Calculated properties

compound  symmetry  system  functional  remark  ideal shear strength (first peak of the true stress) [GPa]
BN  No. 194  layered hexagonal form, shear on (0001) in [2-1-10], remaining stress components zero  rev-vdW-DF2  the same calculation in r2SCAN+rVV10 missed its lab check  0.36